Simulation summary

Task: estimate the r2SCAN+rVV10 result for the reaction [C6H6N]* + MoO2Cl2 → Cl* + [C6H6N]MoO2Cl at a full inhibitor layer of aniline (bound by aniline + NH2* → C6H6N* + NH3; 3.8 per nm²), less one molecule per cell, on aminated monoclinic HfO2(001) with 3.8 × 10¹⁴ cm⁻² bridging NH2 and 3.8 × 10¹⁴ cm⁻² bridging OH (1.06 nm² cell) (remark: not checked against measurements; in the adsorbed product the ligand only bridges to the surface; the slab has a lower form).
Answer: reaction energy (from the separated reactants to the adsorbed products) -1.24 eV